First-principles data

titanium orthosilicate in Pmma, #51 was studied in HSE06, where its calculated smallest direct gap equals 4.902 eV.